Calculated properties

At the HSE03 level, monoclinic HfMo₂O₈Ti (space group Pm, #6) (under an applied pressure of 8 GPa) shows a calculated band-gap energy of 0.0 eV.
At the DFT (LDA) level, trigonal Al₂LaLuO₆ (space group P-3m1, #164) (under an applied pressure of 3 GPa) shows a calculated band-gap energy of 3.3 eV.
According to DFT-PBE, tetragonal Fe₅MnNi₆ (space group P4/mmm, #123) (biaxially strained by -1% in the (001) plane) has a calculated band-gap energy of 0.0 eV.
According to HSE06@PBE, orthorhombic F₂Ge (space group P2₁2₁2₁, #19) ((100)-plane biaxial strain: -4.5%, cell clamped out of plane) has a calculated band-gap energy of 5.2 eV.
At the HSE06@PBE level, SnSi5C6 (space group P3m1) (-0.8% biaxial strain in the (0001) plane) shows a calculated band-gap energy of 1.5 eV.
According to DFT-HSE06, Ti3ZrO8 (space group Pm) (on the lattice of Ti3GeO8) has a calculated band-gap energy of 4.8 eV.
According to DFT-r2SCAN, tetragonal GeInSbTe₄ (space group I-4m2, #119) (under an applied pressure of 8 GPa) has a calculated band-gap energy of 0.0 eV.
According to r2SCAN0, orthorhombic AgAuSe (space group Cmcm, #63) (at the lattice parameters of AgAuS) (remark: doubtful: the k-mesh, or the interpolation on it, may be too coarse) has a calculated band-gap energy of 1.3 eV.
At the GFN1-xTB (tight binding) level, 3C-CSi (space group F-43m, #216) (biaxially strained by +0.75% in the (110) plane) shows a calculated band-gap energy of 1.9 eV. In experiments on unstrained CSi (β (cubic, diamond-type), F-43m), the band gap is 2.2 eV.
According to HSE06@PBE, tetragonal O₂SeY₂ (space group I4/mmm, #139) has a calculated band-gap energy of 3.2 eV.
According to DFT-HSE06, orthorhombic Cu₂HIO (space group Pnma, #62) (under an applied pressure of 4 GPa) has a calculated band-gap energy of 2.6 eV.
At the DFT-r2SCAN level, cubic GeO₄Ti₂ (space group Fd-3m, #227) shows a calculated band-gap energy of 0.0 eV.
According to DFT-PBE, orthorhombic Hf₂IrNbO₈ (space group Cmm2, #35) (-1.2% [100] uniaxial strain) has a calculated band-gap energy of 0.4 eV.
At the HSE06@PBE level, orthorhombic GeO₈Sn₃ (space group Pmm2, #25) shows a calculated band-gap energy of 2.6 eV.
According to WC, hexagonal Li₂O₄VZn (space group P-6m2, #187) has a calculated band-gap energy of 0.0 eV.
At the DFT-PBE level, a two-dimensional crystal of S₂V (+1.5% uniaxial strain along the shortest lattice vector) (remark: doubtful: so small a gap may close between the k-points) shows a calculated band-gap energy of 0.0 eV.